First-principles data

With transition-state theory on r²SCAN+rVV10, we obtain for H2 adsorbed on SiOCH-like methylated a-SiO2 (2.8 Si-CH3/nm², 1.4 OH/nm²) after WCl5 has reacted with surface O-H to give surface O-WCl4 and release HCl (1.45 nm² supercell) (remark: not checked against measurements; one patch of a glass that a learned potential made; the reference surface relaxed to a lower form; the slab may have a lower form) a log10 of the attempt frequency for molecular desorption in s⁻¹ at 250 °C of 11.5, a log10 of the first-order rate constant for molecular desorption in s⁻¹ at 150 °C of 12.3, a log10 of the first-order rate constant for molecular desorption in s⁻¹ at 250 °C of 12.1, a log10 of the first-order rate constant for molecular desorption in s⁻¹ at 350 °C of 12.0 and a log10 of the first-order rate constant for molecular desorption in s⁻¹ at 450 °C of 11.9.
Calculations on H2 adsorbed on wurtzite CoO(0001) with 5.7 bridging OH per nm² (a model of cobalt's native oxide), carrying the product of O-H* + Mo(NtBu)2(NMe2)2 → O-Mo(NtBu)2(NMe2)* + HNMe2 (1.40 nm² supercell) with transition-state theory on r²SCAN+rVV10 (remark: not checked against measurements; the reference surface relaxed to a lower form) yield a log10 of the attempt frequency for molecular desorption in s⁻¹ at 250 °C of 12.3, a log10 of the first-order rate constant for molecular desorption in s⁻¹ at 150 °C of 12.5, a log10 of the first-order rate constant for molecular desorption in s⁻¹ at 250 °C of 12.5, a log10 of the first-order rate constant for molecular desorption in s⁻¹ at 350 °C of 12.4 and a log10 of the first-order rate constant for molecular desorption in s⁻¹ at 450 °C of 12.4.
Calculations on H2 adsorbed on amorphous MoO3 with 4.1 OH per nm² (a model of molybdenum's native oxide), carrying the product of O-H* + Ru(EtCp)(dmpd) → O-Ru(EtCp)* + Hdmpd (1.46 nm² supercell) with transition-state theory on r²SCAN+rVV10 (remark: not checked against measurements; one patch of a glass that a learned potential made; the precursor's own reaction is doubtful) yield a log10 of the attempt frequency for molecular desorption in s⁻¹ at 250 °C of 12.5, a log10 of the first-order rate constant for molecular desorption in s⁻¹ at 150 °C of 12.6, a log10 of the first-order rate constant for molecular desorption in s⁻¹ at 250 °C of 12.6, a log10 of the first-order rate constant for molecular desorption in s⁻¹ at 350 °C of 12.5 and a log10 of the first-order rate constant for molecular desorption in s⁻¹ at 450 °C of 12.5.
Calculations on tricarbonyl(trimethylenemethane)ruthenium adsorbed on a full inhibitor layer of butanal (bound by butanal → C4H7O* + ½ H2; 4.0 per nm²), less one molecule per cell, on bare W(110) surface (1.48 nm² supercell) with transition-state theory on r²SCAN+rVV10 (remark: not checked against measurements; it binds more strongly between the inhibitors; with estimated vibrations) yield a log10 of the attempt frequency for molecular desorption in s⁻¹ at 250 °C of 20.3, a log10 of the first-order rate constant for molecular desorption in s⁻¹ at 150 °C of 6.7, a log10 of the first-order rate constant for molecular desorption in s⁻¹ at 250 °C of 9.3 and a log10 of the first-order rate constant for molecular desorption in s⁻¹ at 350 °C of 11.1.